DFT results

formula & system & functional & remark & ⁶⁷Zn quadrupolar coupling constant C_Q [MHz] \\
\hline
amorphous InGaZnO4 quenched at 270 K/ps & Zn atom (bonded to 5 O at 1.98 to 2.34 Å), pristine, quenched model 5 & LAK on r2SCAN geometries & such values missed their lab check; a learned potential made the glass & -23.3 \\